Computed values

[r²SCAN+rVV10] a shorted capacitor of polar (Pca21) HfO2 (001) between Ir(111) electrodes, 8 cation planes thick, fcc Ir strained to fit the film, abrupt single-domain model, polarization counted from cubic fluorite, planes counted from the interface that the polarization points away from (remark: not checked against measurements; the electrode is strained by up to 6.4%): DOS(EF) of cation plane 1 = 0.061 per eV per cation, DOS(EF) of cation plane 2 = 0.0034 per eV per cation, DOS(EF) of cation plane 3 = 0.00027 per eV per cation, DOS(EF) of cation plane 4 = 2.2e-05 per eV per cation, DOS(EF) of cation plane 5 = 2.8e-05 per eV per cation, DOS(EF) of cation plane 6 = 0.00035 per eV per cation
[r²SCAN+rVV10] MFM capacitor at V = 0 (film: Pca21 Hf0.5Zr0.5O2 (111), both electrodes: Ru (0001)), 6 cation planes thick, ordered alloy, hcp Ru strained to fit the film, abrupt single-domain model, polarization counted from cubic fluorite, with Si in place of all the outermost cations at its top interface, polarized toward the top interface, planes counted from the interface that the polarization points away from (remark: not checked against measurements; the film became distorted at an interface): DOS(EF) of cation plane 1 = 0.081 per eV per cation, DOS(EF) of cation plane 2 = 0.0046 per eV per cation, DOS(EF) of cation plane 3 = 0.00021 per eV per cation, DOS(EF) of cation plane 4 = 5.7e-05 per eV per cation, DOS(EF) of cation plane 5 = 0.0012 per eV per cation, DOS(EF) of cation plane 6 = 0.011 per eV per cation
[r²SCAN+rVV10] wurtzite-structured Ga0.67Sc0.33N(0001) thin film with nitrogen-terminated WN(0001) top and bottom electrodes shorted together, 8 cation planes thick, ordered alloy with zigzag chains of the rarer cation, NiAs-type WN strained to fit the film, abrupt single-domain model, planes counted from the interface that the polarization points away from (remark: not checked against measurements; an electrode reconstructed): DOS(EF) of cation plane 1 = 0.017 per eV per cation, DOS(EF) of cation plane 2 = 0.010 per eV per cation, DOS(EF) of cation plane 3 = 0.0027 per eV per cation, DOS(EF) of cation plane 4 = 0.0011 per eV per cation, DOS(EF) of cation plane 5 = 0.00081 per eV per cation, DOS(EF) of cation plane 6 = 0.0012 per eV per cation
[r²SCAN+rVV10] (0001)-oriented wurtzite AlN between short-circuited (110)-oriented RuAl electrodes, monodomain film of 8 cation layers, abrupt interfaces, RuAl in the CsCl structure strained to match it, layer 1 at the tail of the polarization vector (remark: not checked against measurements; the electrode is strained by up to 6.2%; an electrode reconstructed): DOS(EF) of cation plane 1 = 0.010 per eV per cation, DOS(EF) of cation plane 2 = 0.00079 per eV per cation, DOS(EF) of cation plane 3 = 8.6e-05 per eV per cation, DOS(EF) of cation plane 4 = 1.5e-05 per eV per cation, DOS(EF) of cation plane 5 = 5.9e-05 per eV per cation, DOS(EF) of cation plane 6 = 0.00045 per eV per cation
[r²SCAN+rVV10] (0001)-oriented wurtzite Al0.67Sc0.33N between shorted (111)-oriented platinum electrodes, t = 8 cation layers, ordered zigzag chains of minority cations, fcc Pt strained to film, monodomain, abrupt interfaces, layers numbered along +P (remark: not checked against measurements): DOS(EF) of cation plane 1 = 0.022 per eV per cation, DOS(EF) of cation plane 2 = 0.0027 per eV per cation, DOS(EF) of cation plane 3 = 0.00034 per eV per cation, DOS(EF) of cation plane 4 = 8.6e-05 per eV per cation, DOS(EF) of cation plane 5 = 0.00033 per eV per cation, DOS(EF) of cation plane 6 = 0.00080 per eV per cation
[r²SCAN+rVV10] short-circuited NbN(111)/GaN(0001)/NbN(111) capacitor with a wurtzite film and N-terminated electrodes, NaCl-type NbN strained onto a film of 8 cation planes, sharp-interface monodomain model, first plane at the tail of the polarization vector (remark: not checked against measurements): DOS(EF) of cation plane 1 = 0.0032 per eV per cation, DOS(EF) of cation plane 2 = 0.00023 per eV per cation, DOS(EF) of cation plane 3 = 4.2e-05 per eV per cation, DOS(EF) of cation plane 4 = 2.4e-05 per eV per cation, DOS(EF) of cation plane 5 = 7.2e-05 per eV per cation, DOS(EF) of cation plane 6 = 0.00030 per eV per cation
[r²SCAN+rVV10] short-circuited Co(0001)/wurtzite AlN(0001)/Co(0001) capacitor, 8 cation planes thick, hcp Co strained to fit the film, abrupt single-domain model, planes counted from the interface that the polarization points away from (remark: not checked against measurements; an electrode reconstructed): DOS(EF) of cation plane 1 = 0.0074 per eV per cation, DOS(EF) of cation plane 2 = 0.00073 per eV per cation, DOS(EF) of cation plane 3 = 7.3e-05 per eV per cation, DOS(EF) of cation plane 4 = 1.2e-05 per eV per cation, DOS(EF) of cation plane 5 = 5.2e-05 per eV per cation, DOS(EF) of cation plane 6 = 0.00041 per eV per cation
[r²SCAN+rVV10] short-circuited Cu/o-ZrO2/Cu heterostructure (polar Pca2_1 phase, all layers (111)-oriented), 6 cation planes thick, fcc Cu strained to fit the film, abrupt single-domain model, polarization counted from cubic fluorite, planes counted from the interface that the polarization points away from (remark: not checked against measurements; the electrode is strained by up to 5.3%): DOS(EF) of cation plane 1 = 0.031 per eV per cation, DOS(EF) of cation plane 2 = 0.0018 per eV per cation, DOS(EF) of cation plane 3 = 0.00013 per eV per cation, DOS(EF) of cation plane 4 = 0.00028 per eV per cation, DOS(EF) of cation plane 5 = 0.0042 per eV per cation, DOS(EF) of cation plane 6 = 0.079 per eV per cation